Calculated properties

## AlHfZr (Amm2, no. 38), m/n superlattice, m = 1, n = 1
DFT-HSE06 results
density of states within about 0.4 eV of the Fermi level: 0.603 states/eV per atom

## CrTi2 (I4/mmm, no. 139)
TPSS results
density of states within about 0.4 eV of the Fermi level: 1.635 states/eV per atom

## SrMgPd2Si2 (P-3m1)
LAK results
density of states within about 0.4 eV of the Fermi level: 0.374 states/eV per atom

## Ru2BiSb (P21/c), 2 + 2 superlattice
DFT-r2SCAN results
density of states within about 0.4 eV of the Fermi level: 0.786 states/eV per atom